Computed values

According to r²SCAN molecular dynamics, one impact of a neutral 50 eV Ar atom on bare TiN(100) (incident at 75° from the normal, on a line that passes 1.63 Å from N at the top and 1.45 Å from Ti 0.2 Å below the top, slab at 0 K, depths below the host's highest atom, negative above it) (remark: one trajectory, not a mean) has an E<sub>kin</sub>,proj(t = 26 fs) of 49.78 eV, an E<sub>kin</sub>,proj(t = 30.2 fs) of 49.72 eV, an E<sub>kin</sub>,proj(t = 59.7 fs) of 45.66 eV, an E<sub>kin</sub>,proj(t = 60.5 fs) of 45.38 eV, an E<sub>kin</sub>,proj(t = 86.1 fs) of 44.54 eV and an E<sub>kin</sub>,proj(t = 121.4 fs) of 45.51 eV.